At the r2SCAN + transition-state theory level, a-InGaZnO4 (cooled at 270 K/ps) with interstitial H (168-atom model no. 3) (remark: a learned potential made the glass; the activation energy is too high, to judge by measurements) shows an activation energy for defect diffusion (charge +1, 100–400 °C) of 1.53 eV and an Arrhenius pre-exponential of the diffusivity as log10(D_0 in cm²/s), q = +1, T = 100–400 °C of -1.4.